crystal, space group, case, functional, remark, result
Al₃N₂As, P3m1, "point defect V(N)⁰ (site 1 of 4), 48-site supercell", LDA, -, DOS near EF (about ±0.4 eV) 0.153 states/eV per atom
AlBNSb, P3m1, -, vdW-DF3-opt2, -, DOS near EF (about ±0.4 eV) 0.118 states/eV per atom
Zr₂SeTe₃, P-3m1, "2D slab, 2 monolayers", MS-B86bl, -, DOS near EF (about ±0.2 eV) 0.172 states/eV per atom
WYN₃ (100) surface, Ama2, film thickness 5.6 Å, r²SCAN, -, surface energy γ 1.59 J/m^2
Si2CSn, Fmm2, "(100) surface, 16.5 Å film", HSE06, -, calculated energy gap 1.21 eV
TiYMg₆, P4/mmm, "point defect V(Ti)⁰, pure-element reservoirs, 32-atom supercell", SevenNet-l3i5 (machine-learned potential), -, formation enthalpy 0.42 eV
Cd₃S₂Se, Immm, "point defect V(S)⁰, 30-site supercell", HSE06, -, calculated maximum gap around the Fermi energy 0.707 eV; calculated gap between the highest occupied and lowest unoccupied levels 0.000 eV
orthorhombic bismuth metasilicate, Cmc2₁, "point defect Se(O) (1-fold site), 1 out of 20", rev-vdW-DF2, -, calculated maximum gap around the Fermi energy 2.379 eV; calculated gap between the highest occupied and lowest unoccupied levels 2.379 eV
Ga₁₂AgY₃, P4/mmm, "point defect V(Ga)⁰ (site 1 of 5), pure-element reservoirs, 32-atom supercell", r²SCAN+SOC, doubtful: it includes the strain energy of another functional's geometry, formation enthalpy 0.73 eV
L12 PdCu3, Pm-3m, "Ir substituting for Pd, 1 in 8", GGA-PBEsol, -, DOS near EF (about ±0.4 eV) 0.490 states/eV per atom
Zn₂Mg₂Se₃Te, Cm, "point defect V(Mg)⁰ (site 1 of 2), 32-site supercell", r²SCAN, -, average displacement of first-nearest-neighbor atoms away from the defect site -0.116 Å; maximum host-atom displacement 0.158 Å
Sr2Ni4Ga3Sn, C222, "Al substituting for Ga (4-fold site), 1 in 9", HSE06, -, DOS near EF (about ±0.4 eV) 0.421 states/eV per atom
W3Se5Te, Cm, -, HSE06+D3, -, mean separation ⟨d⟩ between selenium and its 3 closest neighbors 2.517 Å
Al₈Cu₂Ni₃Rh₃, P4/mmm, -, vdW-DF2, -, DOS near EF (about ±0.4 eV) 0.383 states/eV per atom
Hf₄Te₅S₃, Cm, -, r²SCAN+D3(BJ), -, calculated energy gap 0.00 eV
CaMgCu, P21/c, "(010) surface, 8.5 Å film", r²SCAN, -, DOS near EF (about ±0.2 eV) 0.578 states/eV per atom
Al₇Ag₂Y₃, R-3m, -, GGA-PBEsol, -, DOS near EF (about ±0.4 eV) 0.374 states/eV per atom; Hill shear modulus 60.97 GPa; modulus of elasticity (Hill average) 149.8 GPa; c11 170.2 GPa; c12 44.38 GPa; c13 54.57 GPa
SnPb₄Te₅ (110) surface, I4/mmm, film thickness 9.6 Å, GGA-PBEsol, -, ionization potential (IP) 4.39 eV
Sn₃PtRu₂Mg₃ (10-10) surface, P-62m, film thickness 12.9 Å, r²SCAN, -, surface energy γ 1.15 J/m^2
antifluorite Mg2Ge, Fm-3m, "Nb substituting for Mg, 1 in 32", r²SCAN, "doubtful: the moment doesn't fit the electron count, so bands are partly filled on this k-mesh", calculated gap between the highest occupied and lowest unoccupied levels 0.000 eV
Ca3YZr2N6, -, "(010) film, about 10 Å thick ({11-20} on the underlying hexagonal axes), with Sr for the outermost Ca", HSE06, -, DOS near EF (about ±0.2 eV) 0.396 states/eV per atom
Si4Ge3Sn, Pmm2, "neutral Ge vacancy (site 1 of 2), 32-atom cell, from the pure elements", r²SCAN, -, formation enthalpy 2.09 eV
Ni₈Ru (110) surface, I4/mmm, film thickness 10.5 Å, GGA-PBEsol, -, vacuum work function 5.01 eV
Ru7Ni3, P-6m2, "Co substituting for Ru (site 2 of 4), 4.76% Co", TASK, -, DOS near EF (about ±0.4 eV) 1.034 states/eV per atom; spin polarization around the Fermi energy -29.40 %; total spin magnetic moment of the cell 9.57 μ_B; maximum local spin moment 1.835 μ_B